- Sc$_4$TaN$_5$ in Immm: r²SCAN+rVV10 net magnetization 0.00 Bohr magnetons per atom
- OsInGa$_2$ in P$\bar{4}$2$_1$m: r²SCAN+rVV10 bulk modulus K 129 GPa
- BiCu$_2$SbSe$_2$S$_2$ in Pmn2$_1$: HSE06 calculated E$_g$ 1.21 eV
- Ni$_{16}$AlSi$_7$O$_{32}$ in P$\bar{4}$3m: r²SCAN+U formation enthalpy -2.02 eV per atom